* UCoAs2 [P4/nmm, #129], (100) slab, t_film = 7.8 Å: DFT (LDA) net magnetic moment 0.3 μB/atom
* Zr6AuAg [I4/mmm, #139], (100) slab, t_film = 11.2 Å: hybrid DFT (HSE06) calculated band gap 0.0 eV
* Cu2RhSe4 [P2/m, #10], Br_Se (next to 2 Cu and 2 Rh), substituted fraction x = 1/16: DFT (r2SCAN) density of states within about 0.4 eV of the Fermi level 0.453 states/eV per atom
* CuNi2GeO6 [R3]: PET-OMat-S (machine-learned potential) shear modulus (Hill average) 76.89 GPa, Young's modulus (Hill average) 200.8 GPa, elastic constant C11 292.8 GPa, elastic constant C12 128.9 GPa, elastic constant C13 114.8 GPa, elastic constant C33 253.1 GPa
* Cs2Rb2OBr2 [I4/mmm, #139]: DFT (LDA) calculated widest gap near the Fermi level 0.625 eV, calculated gap between filled and empty levels 0.625 eV
* LaIr2Ga2 [I4/mmm, #139], Pb_Ga, substituted fraction x = 1/10: DFT (PBEsol) density of states within about 0.4 eV of the Fermi level 0.471 states/eV per atom
* Cr3MoFe16Rh4 [P-43m, #215]: DFT (PBEsol) (remark: doubtful) volume 12 Å³/atom
* Mg3Cd3S4Te2 [P3m1, #156], Br_Te (next to 3 Cd and 1 Mg), substituted fraction x = 1/8: r²SCAN+D3(BJ) (remark: doubtful) substitution energy 0.0 eV